Calculated properties

optPBE-vdW gives the (010) surface of MgCu2SiSe3Te (Cm) (16.3 Å film) a computed smallest direct gap of 1.334 eV. r2SCAN gives the GaB2P2Sb (11-20) surface (P3m1, no. 156) (film thickness 3.6 Å) a mean distance to the nearest neighbour of 1.987 Å, a distance between the film's outermost nuclei of 2.525 Å and a shortest distance between two atoms of 1.830 Å. PBEsol gives Ca2Mn2VO8 (C2) a net moment of 0.51 μB/atom. r2SCAN gives the (101) surface of Cs2Ga3 (I4/mmm) (17.3 Å film) a work function of 1.47 eV. GW (G0W0@r2SCAN) gives Cd2ZnS3 (Cc, no. 9) a computed band gap of 2.46 eV. MACE-MPA-0 (machine-learned potential) predicts that the (110) surface of Fe2Al (I41/amd) (6.3 Å film) has a surface energy of 2.17 J/m2. PBEsol+D3 gives K3SeO4F (I4/mcm, no. 140) a computed widest gap near the Fermi level of 3.529 eV and a computed gap between filled and empty levels of 3.529 eV. Stillinger-Weber (force field) gives HgZnSTe (Cm, no. 8) a shear modulus (Hill average) of 20.93 GPa, a Young's modulus (Hill average) of 56.55 GPa, a highest zone-centre vibration of the computed cell of 413.9 cm⁻¹, a Poisson's ratio (Hill average) of 0.351, a longitudinal speed of sound in a polycrystal of 3.687 km/s and a transverse speed of sound in a polycrystal of 1.766 km/s. HSE06 predicts that Ta3V2Pd (Cmmm) (remark: doubtful: it includes the strain energy of another functional's geometry) has an energy of formation of -0.15 eV/atom. PBEsol predicts that a neutral O-site vacancy in cobalt yellow (K3CoN6O12) (44 atoms per supercell, pure elements as reference) has a defect formation energy of 2.18 eV. HSEsol gives substitutional La on the Y site in a sheet of yttrium triiodide (on 1 of 8 sublattice sites) a computed widest gap near the Fermi level of 4.112 eV and a computed gap between filled and empty levels of 4.112 eV. HSE06 predicts that La2SeS3 (Imm2, no. 44) has a density of 4.632 g/cm³, a mean distance to the nearest neighbour of 2.619 Å, a lattice constant a of 4.267 Å, a lattice constant b of 13.64 Å, a lattice constant c of 5.578 Å and a mean distance from Se to its nearest neighbour of 2.239 Å. r2SCAN gives substitutional Nb on the Sb site (site 2 of 2) in trigonal GST147 (on 1 of 16 sublattice sites) a net spin moment of the cell of 2 μB and a largest spin moment on one atom of 1.548 μB. r2SCAN predicts that the Ti3Co2Au3 (10-10) surface (P-62m, no. 189) (film thickness 5.9 Å) has a work function of 4.04 eV. r2SCAN gives Pd3Sb2S2 (I2_13, no. 199) a lattice constant a of 8.244 Å. TM predicts that neutral interstitial Zn in CsCdZn3As3 (Pmm2, no. 25) (32-atom supercell) (remark: doubtful) has a net spin moment of the cell of 0.296 μB and a largest spin moment on one atom of 0.053 μB.